Compound  Case  Theory  Remark  log10 of the backward rate constant in s⁻¹, including ZPE correction, at 125 °C  log10 of the backward rate constant in s⁻¹, including ZPE correction, at 400 °C
near-interface dangling-bond defect on a C atom bonded to three Si atoms, in SiO$_2$ on the polar (0001)/(000-1) surfaces of 4H-SiC  0.8 Å into the 4H-SiC from interface 2, the C face, (000-1), of 4H-SiC against SiO2, total charge +1, reaction: among the atoms of C-H + H in a bond of the channel, a step that breaks C-H and Si-H and forms C-H and C-Si  HISS + transition-state theory with a kT/h prefactor  one path at one site in one model; a more direct path may be much lower; the products have a lower arrangement; the same calculation in HSE06 missed its lab check  2.7  7.1